Simulation summary

stannite Ag₂ZnSiSe₄ / PET-OMat-S (machine-learned potential) / maximum zone-centre phonon frequency ω_max of the modelled cell 388.5 1/cm
As1 Ba1 Ge1 Rh2 (I4mm) / HSE06 (remark: without LO-TO splitting) / highest Γ-point phonon frequency 269 1/cm
orthorhombic Ti₃Sn / HSE06 / formation enthalpy -0.31 eV/atom
Au4 Pt1 (I4/m), (100) in-plane biaxial strain of +1.5% / LDA / V/N 16.3 Å^3/atom
Pb4 Se2 Te3 Zn1 (R3m), in the unit cell of Pb₄CdSe₂Te₃ / r²SCAN (remark: without LO-TO splitting) / highest Γ-point phonon frequency 142 1/cm
magnesium wolframate (Cmcm) / GGA-PBEsol / direction-averaged hole mass m_h (harmonic mean) 1.429 m₀ / modulus of rigidity (Hill average) 40.81 GPa / E_VRH 99.77 GPa / Voigt-Reuss-Hill Poisson ratio ν_VRH 0.222 / longitudinal acoustic velocity (polycrystalline average) 4.487 km s⁻¹
Ca1 Cs1 F6 Sc1 (P6̄) / PET-MAD-S 1.6 (machine-learned potential) / V/N 13.7 Å^3/atom
N2 Sc2 Ti1 (Immm) / PET-OMat-S (machine-learned potential) / V/N 13.1 Å^3/atom
Ca2 N2 S1 (C2/c), -0.8% [010] uniaxial strain / r²SCAN (remark: doubtful: the differences between the cells may be largely numerical noise or rounding; without LO-TO splitting) / highest Γ-point phonon frequency 1584 1/cm
Ag1 Ca6 Cu3 Mg2 (I4mm) / AM05 / calculated VBM–CBM gap 0.00 eV
Nb3 Ta2 Ti1 (R3̄m), in the unit cell of Ta₂Nb₃V / PET-OMat-S (machine-learned potential) (remark: without LO-TO splitting) / highest Γ-point phonon frequency 387 1/cm
La2 Pd1 Sn1 (P4/mmm) / PET-OMAD-S (machine-learned potential) / V/N 26.1 Å^3/atom
hafnium indium carbide MAX phase / LDA / V/N 16.7 Å^3/atom
Ni2 W1 (Immm) / r²SCAN / V/N 12.1 Å^3/atom
As1 Cs1 K1 Li4 P1 (Pmm2) / DD-RSH-CAM / calculated VBM–CBM gap 1.77 eV
Mo3 S1 Se4 Te1 (Cm) / TASK / calculated VBM–CBM gap 1.12 eV
silver zinc phosphate (I4̄), (001) in-plane biaxial strain of +1.6% / GGA-PBEsol / calculated minimum direct band gap 2.195 eV
Ag1 Mg1 Pd2 (P4/mmm) / GGA-PBEsol (remark: without LO-TO splitting) / highest Γ-point phonon frequency 277 1/cm
Ga1 Mo1 Ti2 (P4/mmm), in the unit cell of Ti₂MoAl / HSE06 / calculated VBM–CBM gap 0.00 eV
Si2 Ta2 Ti1 (P4/mbm) / GGA-PBEsol / bulk resistivity at room temperature 25.6 μΩ cm
Cs1 F10 Rb3 Sb2 (Amm2) / LDA / effective mass of electrons 1.31 m₀
Au2 In2 Pb1 Sb1 (R3m) / r²SCAN / lowest zone-center optical phonon frequency (negative if imaginary) 25.13 1/cm
Ca1 Ga2 Ge1 Pd1 (I4mm) / r²SCAN / ρ_ab (phonon-limited, 300 K) 14.91 μΩ cm / ρ_ph(300 K) along c 27.35 μΩ cm / λ_ep 0.419 / mean free path of electrons at 300 K 8.940 nm
Al2 Au1 Cu1 Se4 (I4̄) / mTASK / calculated VBM–CBM gap 1.84 eV